HSE06 predicts that TlKIn₂O₂ (space group Cm, monoclinic) (at 8 gigapascals) has a calculated band gap Eg of 0.0 eV.
HSE06 gives RbKH₂I₄ (space group I422, tetragonal) (uniaxial strain ε = -1.5% along [100]) a calculated band gap Eg of 4.7 eV.
AM05 predicts that PbZrO3 (space group P21/m) has a calculated band gap Eg of 2.5 eV.
mBJ predicts that CaLa₂PbO₆ (space group R3̄, rhombohedral) has a calculated band gap Eg of 3.9 eV.